Calculated properties

At the rev-vdW-DF2 level, an ultrathin sheet of GeSb₂STe₃ (R3m) (1 layer) shows an E_f of -0.10 eV atom⁻¹. At the PBEsol level, a TiW₄(100) slab (C2/m) (19.2 Å film) shows an E_surf of 3.70 J m⁻². At the PBEsol level, the (10-10) surface of AuScO2 (P63/mmc) (13.9 Å film) shows a CBM depth below vacuum of 3.28 eV. At the PBEsol level, TiSi₃C₄ (P3m1) shows a compression modulus of 204 GPa. In experiments on ZnO (P63mc), the electron affinity is 4.2 eV. According to PBEsol+D3(BJ), the (110) surface of rock-salt ZnO (Fm-3m) (15.1 Å film) has a CBM depth below vacuum of 4.72 eV. At the LDA level, a ZrGa₃(100) slab (I4/mmm) (5.8 Å film) (remark: doubtful: it includes the strain energy of another functional's geometry) shows an E_surf of 1.79 J m⁻². According to r2SCAN, HfScN₂ (P4/mmm) has a N(E) within ~0.4 eV of EF of 0.199 states/eV per atom, a highest Gamma-point phonon wavenumber of the calculated cell of 518.5 1/cm and an enthalpy of mixing ΔH_mix from the Fm-3m end members HfN and ScN of -87.04 meV atom⁻¹. At the r2SCAN+D4 level, neutral antisite Se on the Te sublattice (SeTe) in ordered AlTe₀.₅Se₀.₅ (R3m) (52-atom cell, from the pure elements) (remark: doubtful: it includes the strain energy of another functional's geometry) shows a defect formation enthalpy ΔHf of -0.95 eV. In experiments on AlYO3 (perovskite, Pnma), the formation enthalpy is -1813.4 kJ/mol (298 K). According to MACE-MPA-0+D3(BJ) (machine-learned potential), AlYO₃ (P3m1) (remark: doubtful: it relaxed to a cell whose proportions differ from the given one's by over 8%) has an E_f of -3.22 eV atom⁻¹. According to vdW-DF, a neutral Au-on-In antisite in AuAg9In2 (P4/mmm) (24-atom cell, from the pure elements) has a defect formation enthalpy ΔHf of -0.30 eV. According to PBEsol, RuAl (R-3m) (under +1% of biaxial strain in the (111) plane) has a unit-cell parameter a of 4.251 Å and a lattice parameter c of 5.124 Å. According to PBEsol, a Co₅Ni(001) slab (P2/m) (12.0 Å film) has an average nearest-neighbor distance of 2.405 Å, a slab thickness between the outermost nuclei of 9.925 Å and a minimum distance between any two atoms of 2.390 Å. At the rVV10 level, a neutral Sb monovacancy (VSb) in a sheet of GeYSbTe₄ (28-atom cell) (remark: doubtful: the moment doesn't fit the electron count, so bands are partly filled on this k-mesh) shows a total spin magnetic moment of the cell of 1.157 Bohr magnetons and a largest local spin magnetic moment μ_spin of 0.154 Bohr magnetons. At the TPSS level, A15 Nb₃Ge (remark: doubtful) shows a N(E) within ~0.4 eV of EF of 0.998 states/eV per atom. According to rSCAN, a sheet of Sn3PbS2Se2 (remark: doubtful: it includes the strain energy of another functional's geometry) has a mixing energy relative to isostructural Sn₂SSe and Pb₂SSe sheets of 2.472 meV atom⁻¹. At the r2SCAN level, an ultrathin sheet of ZnPbCl₆ shows a unit-cell parameter a of 6.366 Å, an average nearest-neighbor distance of 2.478 Å, a thickness t measured between outermost atomic centres of 2.880 Å and a mean nearest-neighbour (NN) distance of lead for a coordination number of 6 of 2.551 Å. At the PBEsol+D3(BJ) level, a neutral Mg vacancy in MgSiO3 (R3c) (40-atom cell) shows a total spin magnetic moment of the cell of 2 Bohr magnetons and a largest local spin magnetic moment μ_spin of 0.258 Bohr magnetons. According to PBE, a neutral Te vacancy (next to 3 Mg and 1 Zn) in Mg2CdZnTe4 (Cm) (32-atom cell, from the pure elements) has a defect formation enthalpy ΔHf of 3.33 eV. According to r2SCAN+D3(BJ)-ATM, an ultrathin sheet of ordered SnS₁.₅Se₀.₅ (Cm) (4 layers) (remark: doubtful) has an E_vac − E_VBM of 6.18 eV. According to PBE, a Cd₃SSe₂(100) slab (Imm2) (8.6 Å film) has an E_vac − E_VBM of 5.82 eV. According to LDA, a neutral Cl monovacancy (VCl) (site 1 of 2) in ordered KCl₀.₈I₀.₂ (C2/m) (30-atom cell) (remark: doubtful: the moment doesn't fit the electron count, so bands are partly filled on this k-mesh) has a calculated widest gap in the density of states around EF of 2.511 eV and a calculated highest occupied to lowest unoccupied eigenvalue gap of 0.000 eV. At the MACE-MPA-0+D3(BJ) (machine-learned potential) level, a neutral Mo monovacancy (VMo) (site 1 of 2) in ordered W₀.₂₅Mo₀.₇₅S₁.₅Se₀.₅ (P-6m2) (36-atom cell, from the pure elements) shows a defect formation enthalpy ΔHf of 5.27 eV. According to PBE, In₂MnFeO₆ (P-6m2) (remark: not the ground state) has a N(E) within ~0.4 eV of EF of 0.200 states/eV per atom, a spin polarization near EF of -9.35 % and a largest local spin magnetic moment μ_spin of 3.652 Bohr magnetons. At the PBEsol level, a NbTiO₄(100) slab (Cmmm) (6.7 Å film) shows a work function φ of 4.67 eV.